Simulation summary

crystal & case & theory & remark & transition level above valence band of GaAs (+2/+1) [eV] & transition level above valence band of GaAs (0/-2) [eV] \\
\hline
Ga dangling bond (backed by two As and one O) with Si in place of the Ga near the interface of Al2O3 on Ga-terminated GaAs(001) & within GaAs at 0.5 Å from interface 2, formed by Al$_2$O$_3$ and the lower GaAs(001) surface ending in a cation plane & DFT-r2SCAN & one site in one model; one charge is only metastable; the same calculation in HSE06 missed its lab check & -0.42 & 1.57 \\